Calculated properties

DFT (PBEsol) gives TiTaMoCo [No. 44] an enthalpy of formation of -0.09 eV per atom.
DFT-LDA predicts that Cd4N2Se [No. 63] (remark: doubtful: it includes the strain energy of another functional's geometry) has an enthalpy of formation of 0.06 eV per atom.
MACE-MPA-0 (machine-learned potential) gives Co6Rh [C2/m] an enthalpy of formation of 0.04 eV per atom.
DFT (r2SCAN) gives MgFeO2 [P4/mmm] an enthalpy of formation of -2.10 eV per atom.
DFT (r2SCAN) predicts that Ru8Ag [No. 139] (remark: doubtful: it includes the strain energy of another functional's geometry) has an enthalpy of formation of 0.51 eV per atom.
DFT-LDA predicts that PtCu6Al7 [No. 10] (remark: doubtful: it includes the strain energy of another functional's geometry) has an enthalpy of formation of -0.30 eV per atom.
DFT (r2SCAN) predicts that YRu2GeSi [No. 107] has an enthalpy of formation of -0.85 eV per atom.
PET-OMAD-S (machine-learned potential) predicts that InB2 [No. 191] has an enthalpy of formation of 0.54 eV per atom.